DFT results

According to r2SCAN, lithium metaaluminate (I-42d, tetragonal) (I-4 order) has a configurational energy (I-42d ordering taken as zero) of 0.000 meV/atom. At the MACE-MPA-0 (machine-learned potential) level, ordered In0.5Al0.5Bi (Pmn21, orthorhombic) shows a configurational energy (I-42d ordering taken as zero) of 4.699 meV/atom.